Simulation summary

DFT-r2SCAN run on monoclinic calcium rhodium carbide Ca3RhC4 [No. 12] finished: mean interband contribution to Im ε between 800 and 2500 nm = 7.5, mean absorption cross section per unit volume of a small sphere in water at wavelengths from 700 to 1350 nm = 10.03 μm² per μm³, mean absorption cross section per unit volume of a small sphere in water at wavelengths from 400 to 700 nm = 14.7 μm² per μm³
DFT-r2SCAN run on tetragonal Sc5Sb4S [No. 139] finished: mean interband contribution to Im ε between 800 and 2500 nm = 13.4, mean absorption cross section per unit volume of a small sphere in water at wavelengths from 700 to 1350 nm = 6.3 μm² per μm³, mean absorption cross section per unit volume of a small sphere in water at wavelengths from 400 to 700 nm = 13.7 μm² per μm³
DFT-r2SCAN run on tetragonal Ti3NbIr2 intermetallic [No. 99] finished: mean interband contribution to Im ε between 800 and 2500 nm = 41.7, mean absorption cross section per unit volume of a small sphere in water at wavelengths from 700 to 1350 nm = 3.22 μm² per μm³, mean absorption cross section per unit volume of a small sphere in water at wavelengths from 400 to 700 nm = 9.2 μm² per μm³
DFT-r2SCAN run on tetragonal Zr5AlSn2 intermetallic [No. 140] finished: mean interband contribution to Im ε between 800 and 2500 nm = 32.7, mean absorption cross section per unit volume of a small sphere in water at wavelengths from 700 to 1350 nm = 6.1 μm² per μm³, mean absorption cross section per unit volume of a small sphere in water at wavelengths from 400 to 700 nm = 15.2 μm² per μm³
DFT-r2SCAN run on tetragonal hafnium tantalum carbide HfTaC2 [No. 141] finished: mean interband contribution to Im ε between 800 and 2500 nm = 17.7, mean absorption cross section per unit volume of a small sphere in water at wavelengths from 700 to 1350 nm = 10.6 μm² per μm³, mean absorption cross section per unit volume of a small sphere in water at wavelengths from 400 to 700 nm = 17.7 μm² per μm³
DFT-r2SCAN run on hexagonal LaPd6Sn4 intermetallic [No. 187] finished: mean interband contribution to Im ε between 800 and 2500 nm = 40.3, mean absorption cross section per unit volume of a small sphere in water at wavelengths from 700 to 1350 nm = 6.5 μm² per μm³, mean absorption cross section per unit volume of a small sphere in water at wavelengths from 400 to 700 nm = 19.7 μm² per μm³
DFT-r2SCAN run on orthorhombic Y4BSe3 [No. 65] finished: mean interband contribution to Im ε between 800 and 2500 nm = 8.3, mean absorption cross section per unit volume of a small sphere in water at wavelengths from 700 to 1350 nm = 10.7 μm² per μm³, mean absorption cross section per unit volume of a small sphere in water at wavelengths from 400 to 700 nm = 18.0 μm² per μm³
DFT-r2SCAN run on monoclinic manganese vanadium sulfide MnVS3 [No. 11] finished: mean interband contribution to Im ε between 800 and 2500 nm = 12.6, mean absorption cross section per unit volume of a small sphere in water at wavelengths from 700 to 1350 nm = 6.2 μm² per μm³, mean absorption cross section per unit volume of a small sphere in water at wavelengths from 400 to 700 nm = 13.0 μm² per μm³